[DD-PBE0 on HSE06 geometries] hexagonal La2O3 (P-3m1), yttrium–hydrogen complex (Y_La–H_i), charge 0, spin 1/2, about Cs symmetry, nucleus: O with 4 La at 2.36 to 2.43 Å and 1 H at 2.46 Å, 2.46 Å from the atom with the most spin, mean of 2 alike (remark: this charge is never the stable one): isotropic ¹⁷O hyperfine coupling a = -12.1 MHz, axial ¹⁷O hyperfine coupling b (A∥ = a + 2b) = -10.5 MHz, quadrupole coupling eQVzz/h of ¹⁷O = -0.52 MHz, net spin on the atom (in its Voronoi cell) = 0.059 electrons
[hybrid DFT (HSE06)] quartz (SiO2) (P3221), germanium–magnesium complex (Ge_Si–Mg_Si), in its lowest form at each charge (remark: not checked against measurements): lowest principal value of the elastic dipole (positive if it expands the crystal) (charge -2, Fermi level at the valence band top) = 0.4 eV, middle principal value of the elastic dipole (positive if it expands the crystal) (charge -2, Fermi level at the valence band top) = 2.3 eV, highest principal value of the elastic dipole (positive if it expands the crystal) (charge -2, Fermi level at the valence band top) = 7.4 eV
[DFT (r2SCAN)] CuAu-I ordered InGaAs2, tellurium–zinc complex (Te_As–Zn_Ga), In and Ga in alternate (001) planes (the real alloy is mostly random), charge 0: Bader charge of As (mean over 2 atoms 3.0 Å from the defect's centre) = -0.71 e, Bader charge of As (one atom 3.2 Å from the defect's centre) = -0.70 e, Bader charge of Ga (one atom 3.5 Å from the defect's centre) = 0.67 e, Bader charge of In (mean over 2 atoms 3.5 Å from the defect's centre) = 0.70 e, Bader charge of Ga (mean over 2 atoms 4.3 Å from the defect's centre) = 0.68 e, Bader charge of As (mean over 2 atoms 4.3 Å from the defect's centre) = -0.69 e
[DFT (r2SCAN)] amorphous In-Ga-Zn-O (In:Ga:Zn = 4:1:1), O atom (bonded to 3 In and 1 Zn at 2.05 to 2.25 Å), defect-free, quenched sample 6 (remark: such values missed their lab check; a learned potential made the glass): quadrupole coupling C_Q of ¹⁷O = 3.10 MHz, field-gradient asymmetry η = 0.17
[hybrid DFT (HSE06)] monoclinic ZrO2 (P21/c), chlorine–yttrium complex (Cl_O–Y_Zr), charge +1, spin 1/2, on the O site with 3 Zr at a mean 2.09 Å, about C1 symmetry, nucleus: Zr with 6 O at 2.02 to 2.30 Å and 1 Cl at 2.47 Å, 2.3 Å from the atom with the most spin (remark: this charge is never the stable one): quadrupole coupling eQVzz/h of ⁹¹Zr = 52.7 MHz, field-gradient asymmetry η = 0.80, net spin on the atom (in its Voronoi cell) = -0.008 electrons, net s spin on the atom (in its PAW sphere) = -0.001 electrons, net d spin on the atom (in its PAW sphere) = -0.005 electrons
[DFT (r2SCAN)] N replacing O, plus added H, near the interface of an amorphous SiO2 layer on amorphous InGaZnO4, 1.1 Å into the amorphous InGaZnO4 from interface 2 (remark: one site in one model; shallow levels aren't counted; a charge that is stable in HSE06 wasn't tried in r2SCAN): stable charge across the gap of amorphous InGaZnO4 = 0.00 e
[DFT (r2SCAN)] orthorhombic MoN (Pnma), V_N–Cl complex, Cl next to 6 Mo and 7 N: vibrational energy ħω of Cl in the fixed host (lowest of three modes) = 43 meV, vibrational energy ħω of Cl in the fixed host (middle of three modes) = 49 meV, vibrational energy ħω of Cl in the fixed host (highest of three modes) = 50 meV
[CCSD(T) with measured sublimation enthalpies] the reaction W(C6H6)2(g) + 12 O3(g) → W(s) + C6H6(g) + 6 CO2(g) + 3 H2(g) + 12 O2(g): reaction enthalpy at 298 K = -46.12 eV